{"compound": "InGaAl2BSb5", "space_group": "Cm", "method": "DFT-LDA", "remark": "doubtful: it includes the strain energy of another functional's geometry", "energy of mixing from InGaAl3Sb5 and InGaB3Sb5 in the Cm structure [meV/atom]": 34.58}
{"compound": "La2BiS", "space_group": "R-3m", "method": "GGA-PBEsol", "density of states within about 0.4 eV of the Fermi level [states/eV per atom]": 0.472}
{"compound": "Ti4Ru8SnGe3", "space_group": "Pm-3m", "method": "r²SCAN", "density [g/cm³]": 9.770, "mean distance to the nearest neighbour [Å]": 2.622, "lattice constant a [Å]": 6.102, "mean distance from Ge to its 8 nearest neighbours [Å]": 2.629, "mean distance from Sn to its 8 nearest neighbours [Å]": 2.683}
{"compound": "IrRh2Co2Ni3", "space_group": "Fmmm", "method": "MACE-MPA-0 (machine-learned potential)", "bulk modulus [GPa]": 237}
{"compound": "MoSi2O6", "space_group": "C2/c", "system": "neutral Cu_{i}, relative to the pure elements, supercell of 36 atoms", "method": "DFT-LDA", "remark": "doubtful: it includes the strain energy of another functional's geometry", "formation energy [eV]": 1.05}
{"compound": "Nb5CoRu5Pt", "space_group": "Imm2", "method": "GGA-PBEsol", "formation energy [eV/atom]": -0.24}
{"compound": "wolframite-type NiMoO4", "system": "Ir_{Ni}, 1-in-4 replacement", "method": "HSE", "remark": "not the ground state; doubtful: it includes the strain energy of another functional's geometry", "substitution energy [eV]": 3.11}
{"compound": "LaSiO3F", "space_group": "P-62m", "method": "BEEF-vdW", "computed band gap [eV]": 3.80}
{"compound": "Hf3S5Te", "space_group": "P31m", "system": "nanosheet, 4L", "method": "mBEEF", "remark": "doubtful", "ionization potential [eV]": 6.18}
{"compound": "Al5Sb3Te3", "space_group": "Pm", "system": "Br_{Te} (2-fold site), 1-in-9 replacement", "method": "vdW-DF2", "remark": "doubtful: it includes the strain energy of another functional's geometry", "substitution energy [eV]": -0.36}
{"compound": "HfZrMoZn", "space_group": "P4mm", "system": "neutral Zn vacancy, 32-atom cell", "method": "GGA-PBEsol", "density of states within about 0.4 eV of the Fermi level [states/eV per atom]": 0.846}
{"compound": "Ba2Zr3O8(110) slab", "space_group": "C2/m", "system": "film 5.7 angstroms in thickness", "method": "HSEsol", "electron affinity [eV]": 1.23}
{"compound": "TlSe-type InGaSe2(100) slab", "space_group": "I4/mcm", "system": "film 12.2 angstroms in thickness", "method": "PBEsol+D3", "density of states within about 0.2 eV of the Fermi level [states/eV per atom]": 0.164}
{"compound": "CoPt7Ni6", "space_group": "C2/m", "method": "r²SCAN", "lattice constant a [Å]": 8.147, "lattice constant b [Å]": 3.830, "lattice constant c [Å]": 12.03}
{"compound": "NiAgAl3(11-20) slab", "space_group": "R3m", "system": "film 4.2 angstroms in thickness", "method": "r²SCAN", "remark": "doubtful: the cells may differ in a second way, such as a distortion that only some of them made, so their differences needn't come from the stated change", "mean distance to the nearest neighbour [Å]": 2.471}
{"compound": "BaIrGe", "space_group": "P4/nmm", "method": "r²SCAN", "lattice constant a [Å]": 4.201, "lattice constant c [Å]": 10.03, "density [g/cm³]": 7.544, "mean distance to the nearest neighbour [Å]": 2.765, "shortest distance between two atoms [Å]": 2.468}